Calculated properties

Crystal & Space group & System & Functional & Remark & Result \\
\hline
(010)-oriented monoclinic HfO₂ between two (001)-oriented TiN electrodes & - & Ti atom (bonded to 5 N at 2.06 to 2.12 Å; 2.2 Å from the defect's centre; 2.1 Å into the electrode from the electrode's outer plane) at an N vacancy (4.2 Å into the electrode from the electrode's outer plane) in a stack & LAK ΔSCF on r2SCAN geometries & atoms' shifts narrowly missed their lab check; one small model of the interface; the stack has a lower, rebuilt form & Ti 2p BE shift vs. the same atom without the defect -0.17 eV \\
monoclinic HfO2 & P21/c & C on O's site next to Ti on Hf's site, charge -2, on the O site with 4 Hf at 2.14 to 2.25 Å, atom: Ti with 1 C at 1.91 Å and 6 O at 2.00 to 2.44 Å, part of the defect & r2SCAN ΔSCF & such values missed their lab check, which had only other elements & Ti 2p BE shift referenced to the titanium-on-hafnium defect with charge 0 -2.41 eV; initial-state Ti 2p binding-energy shift with respect to the Ti_Hf defect with charge 0 -2.17 eV; Ti 2p XPS shift due to final-state effects (referenced to titanium substituting for hafnium in the 0 charge state) -0.24 eV \\
amorphous SiO₂ layer between (001)-oriented TiN electrodes with an additional 1.7 oxygen atoms per square nanometre & - & Ti atom (bonded to 5 N at 2.05 to 2.19 Å and 1 O at 2.17 Å; bonded to the added O; 4.2 Å into the electrode from the electrode's outer plane) at O on N's site (4.2 Å into the electrode from the electrode's outer plane) in a stack & r2SCAN ΔSCF & atoms' shifts narrowly missed their lab check; one small model of the interface & Ti 2p BE shift vs. the same atom without the defect 0.03 eV \\
orthorhombic-phase Hf₀.₅Zr₀.₅O₂ with TiN(111) top and bottom electrodes & - & Ti atom (bonded to 4 N at 2.07 to 2.15 Å and 1 O at 2.14 Å; bonded to the added N; in the electrode's outer plane that the polarization points towards) at interstitial N (1.4 Å outside the electrode's outer plane that the polarization points towards) in a stack & LAK ΔSCF on r2SCAN geometries & atoms' shifts narrowly missed their lab check; one small model of the interface; the stack's own moments are left out & Ti 2p BE shift vs. the same atom without the defect 0.26 eV \\